{"compound": "K2AgCl2F2", "space_group": "Cmce", "method": "r2SCAN", "theoretical Eg [eV]": 0.58}
{"compound": "C10H14Cl2N4OZn", "space_group": "P-1", "method": "HSE06", "theoretical Eg [eV]": 4.76}
{"compound": "C6H6N2O", "space_group": "P21/c", "method": "HSE06", "theoretical Eg [eV]": 4.72}
{"compound": "ScNi2Ge", "space_group": "P63/mmc", "method": "r2SCAN", "theoretical Eg [eV]": 0.00}
{"compound": "InPuSn2Cl8", "space_group": "P-1", "method": "HSE06", "theoretical Eg [eV]": 2.83}
{"compound": "Zn2AuInS4", "space_group": "I-42m", "method": "HSE06", "theoretical Eg [eV]": 1.59}
{"compound": "K2U2SnSe6", "space_group": "C2/m", "method": "r²SCAN+rVV10", "theoretical Eg [eV]": 0.00}
{"compound": "Ba4NiTc2O12", "space_group": "R-3m", "method": "r²SCAN+U", "theoretical Eg [eV]": 1.52}
{"compound": "Fr2RbInI6", "space_group": "Fm-3m", "method": "HSE06", "theoretical Eg [eV]": 2.44}
{"compound": "Cd2SnS4", "space_group": "I-4", "method": "r²SCAN+rVV10", "theoretical Eg [eV]": 1.78}
{"compound": "CsSbBrF3", "space_group": "P-1", "method": "HSE06", "theoretical Eg [eV]": 4.89}
{"compound": "Cd2Mn(PO4)2", "space_group": "P-1", "method": "HSE06", "theoretical Eg [eV]": 3.33}
{"compound": "GaSeF", "space_group": "Pnnm", "method": "HSE06", "theoretical Eg [eV]": 3.74}
{"compound": "La6ReO12", "space_group": "R-3", "method": "HSE06", "theoretical Eg [eV]": 1.58}
{"compound": "Sr3BiMnO6", "space_group": "P21/c", "method": "HSE06", "theoretical Eg [eV]": 2.88}
{"compound": "Ca3Pd3Al8", "space_group": "C2/m", "method": "r2SCAN", "theoretical Eg [eV]": 0.00}